PBEsol, Reuss's bound at 300 K gives CuZn3 (space group Pnma) a bulk modulus in the Reuss approximation at 300 K calculated with the PBEsol functional of 102.2 GPa.
PBEsol, Reuss's bound at 300 K gives Hf6IrAl2 (space group P-62m) a bulk modulus in the Reuss approximation at 300 K calculated with the PBEsol functional of 124 GPa.
PBEsol, Reuss's bound at 300 K predicts that Ni4BeB4 (space group C2/m) has a bulk modulus in the Reuss approximation at 300 K calculated with the PBEsol functional of 245.1 GPa.
PBEsol, Reuss's bound at 300 K gives Mo2CuAl5 (space group P-4m2) a bulk modulus in the Reuss approximation at 300 K calculated with the PBEsol functional of 148.6 GPa.
PBEsol, Reuss's bound at 300 K gives MoGaB (space group I4_1/amd) a bulk modulus in the Reuss approximation at 300 K calculated with the PBEsol functional of 214.9 GPa.
PBEsol, Reuss's bound at 300 K gives Tb2Pd2In (space group P4/mbm) a bulk modulus in the Reuss approximation at 300 K calculated with the PBEsol functional of 91.2 GPa.
PBEsol, Reuss's bound at 300 K gives Rb2Mo3As3 (space group P-6m2) a bulk modulus in the Reuss approximation at 300 K calculated with the PBEsol functional of 30.2 GPa.
PBEsol, Reuss's bound at 300 K predicts that zinc-blende mercury sulfide has a bulk modulus in the Reuss approximation at 300 K calculated with the PBEsol functional of 59.2 GPa. As measured, HgS (phase not stated) has a bulk modulus of 68.6 GPa.
PBEsol, Reuss's bound at 300 K gives Ir5Zn2GeB2 (space group P4/mbm) a bulk modulus in the Reuss approximation at 300 K calculated with the PBEsol functional of 253.9 GPa.
PBEsol, Reuss's bound at 300 K predicts that Nb5Sb2Te2 (space group C2/m) has a bulk modulus in the Reuss approximation at 300 K calculated with the PBEsol functional of 100.4 GPa.
PBEsol, Reuss's bound at 300 K predicts that antiperovskite Nd3InN (space group Pm-3m) has a bulk modulus in the Reuss approximation at 300 K calculated with the PBEsol functional of 79.8 GPa.
PBEsol, Reuss's bound at 300 K gives LaRuGeSi2 (space group I4mm) a bulk modulus in the Reuss approximation at 300 K calculated with the PBEsol functional of 115.8 GPa.
PBEsol, Reuss's bound at 300 K predicts that Zn7Al (space group Fm-3m) has a bulk modulus in the Reuss approximation at 300 K calculated with the PBEsol functional of 77 GPa.
PBEsol, Reuss's bound at 300 K predicts that YBe2Al2 (space group I4/mmm) has a bulk modulus in the Reuss approximation at 300 K calculated with the PBEsol functional of 90 GPa.
PBEsol, Reuss's bound at 300 K predicts that palladinite (palladium oxide) has a bulk modulus in the Reuss approximation at 300 K calculated with the PBEsol functional of 167 GPa.
PBEsol, Reuss's bound at 300 K predicts that HoRu2Si2 (space group I4/mmm) has a bulk modulus in the Reuss approximation at 300 K calculated with the PBEsol functional of 162 GPa.
PBEsol, Reuss's bound at 300 K predicts that SrTiN2 (space group P4/nmm) has a bulk modulus in the Reuss approximation at 300 K calculated with the PBEsol functional of 124 GPa.
PBEsol, Reuss's bound at 300 K predicts that Sr2La2Sb3 (space group Fdd2) has a bulk modulus in the Reuss approximation at 300 K calculated with the PBEsol functional of 42.9 GPa.
PBEsol, Reuss's bound at 300 K gives filled skutterudite SrOs4Sb12 a bulk modulus in the Reuss approximation at 300 K calculated with the PBEsol functional of 104.2 GPa.
PBEsol, Reuss's bound at 300 K gives Li2BaHgSb2 (space group P3m1) a bulk modulus in the Reuss approximation at 300 K calculated with the PBEsol functional of 36 GPa.
PBEsol, Reuss's bound at 300 K predicts that Yb2InPb2 (space group Cmmm) has a bulk modulus in the Reuss approximation at 300 K calculated with the PBEsol functional of 42.2 GPa.
PBEsol, Reuss's bound at 300 K predicts that praseodymium hexaboride (space group Pm-3m) has a bulk modulus in the Reuss approximation at 300 K calculated with the PBEsol functional of 173 GPa.
PBEsol, Reuss's bound at 300 K gives Zr5Ge3C (space group P6_3/mcm) a bulk modulus in the Reuss approximation at 300 K calculated with the PBEsol functional of 140.5 GPa.
PBEsol, Reuss's bound at 300 K gives ErMgGa3 (space group Imma) a bulk modulus in the Reuss approximation at 300 K calculated with the PBEsol functional of 67.3 GPa.